Calculated properties

* thermal ALD of Ni2Si on Ni-terminated δ-Ni2Si(100) (axes b < a < c) from Ni(CH2CHCH2)Cp, then SiH3CH3, doses: 10 Pa for 2 s then 100 Pa for 10 s, with 5 s purges: a mean-field microkinetic model on rev-vdW-DF2 (worse than guessing on published processes) (remark: this model missed its lab check; growth from the precursor alone may be false; the precursor already loosens a ligand as it lands; the model has no sink for the precursor's carbon, so any that stays limits growth; saturation is unsure, as dense layers rebuild the surface; no growth of Ni2Si, with solid C favoured; that may be false, as this functional puts deposition too far uphill) net Ni growth per cycle (100 °C) 0.00 atoms/nm², net Si growth per cycle (100 °C) 0.00 atoms/nm², net Ni growth per cycle (200 °C) 0.00 atoms/nm², net Si growth per cycle (200 °C) 0.00 atoms/nm², net Ni growth per cycle (300 °C) 0.00 atoms/nm², net Si growth per cycle (300 °C) 0.00 atoms/nm²
* thermal ALD of NiSi2 on Si-terminated NiSi2(111) from NiCp(NO), then Si2Cl6, then H2, doses: 10 Pa for 2 s then 100 Pa for 10 s then 100 Pa for 10 s, with 5 s purges: a mean-field microkinetic model on optB88-vdW//rev-vdW-DF2 (worse than guessing on published processes) (remark: this model missed its lab check; growth from the precursor alone may be false; the model has no sink for the precursor's carbon, so any that stays limits growth; some by-products' volatility is assumed; saturation is unsure, as dense layers rebuild the surface; no growth of NiSi2, with solid SiO2 favoured; that may be false, as this functional puts deposition too far uphill; not yet steady) net Ni growth per cycle (300 °C) 0.00 atoms/nm², net Si growth per cycle (300 °C) 0.026 atoms/nm²
* thermally activated atomic layer deposition of NiSi on (111)-oriented, Ni/Si-terminated NiSi via alternating pulses of Ni(tmeda)Cl2 (first) and SiH3CH3 (second), doses: 10 Pa for 2 s then 100 Pa for 10 s, with 5 s purges, tmeda: tetramethylethylenediamine: a mean-field microkinetic model on rev-vdW-DF2 (worse than guessing on published processes) (remark: this model missed its lab check; growth from the precursor alone may be false; the model has no sink for the precursor's carbon, so any that stays limits growth; some by-products' volatility is assumed; no growth of NiSi, with solid C favoured; that may be false, as this functional puts deposition too far uphill; not yet steady) net Ni growth per cycle (100 °C) 0.00 atoms/nm², net Si growth per cycle (100 °C) 0.00 atoms/nm², net Ni growth per cycle (200 °C) 0.012 atoms/nm², net Si growth per cycle (200 °C) 0.00 atoms/nm²